Simulation summary

Within r²SCAN+rVV10, the band of the bend of OH bonded to Si (the lower in wavenumber of 2 such; one mode per cell) at the reacting site after the step O-H* + SiMe3(NEt2) → O-SiMe2(NEt2)* + CH4 on α-cristobalite SiO2(101) surface with 4.9 single silanol groups per nm² (computational cell 1.6 nm² in area) (remark: the product may have lower forms) is found to have a relative weight of the specified vibration in the band of 76 %.